Simulation summary

| formula | space group | method | bulk modulus [GPa] |
|---|---|---|---|
| tetragonal La5RhS4 | I4/m | r²SCAN | 76 |
| cubic Mg3N2 | - | r²SCAN | 119 |
| orthorhombic K2Li2NbAlAs4 | C222 | r²SCAN | 30 |
| rhombohedral Sc2Co3Ga | R-3m | r²SCAN | 124 |
| tetragonal Ca3Fe2Hf2SiO12 | I4_1/acd | r²SCAN+U | 131 |
| orthorhombic LaScO3 | Pnma | PBEsol | 167 |
| rhombohedral Cu2Ti8Se16I | R3m | r²SCAN+rVV10 | 29 |
| tetragonal BeCdSn2P4 | I-4 | r²SCAN | 72 |
| orthorhombic Mn2P | Pnma | r²SCAN | 187 |
| MgIn3Te4 | Pm-3m | r²SCAN+rVV10 | 51 |
| cubic Zr2RuSb2 | F-43m | r²SCAN | 111 |
| Mn4FeCo3 | Immm | r²SCAN | 150 |
| tetragonal Na2Th2Ir5Si5 | P4/nmm | r²SCAN | 65 |
| Sr7Cu16ZnO24 | P1 | r²SCAN | 102 |
| orthorhombic MnGeO4 | Cmmm | r²SCAN+U | 251 |
| CuBe3AlO5 | R3m | PBEsol | 203 |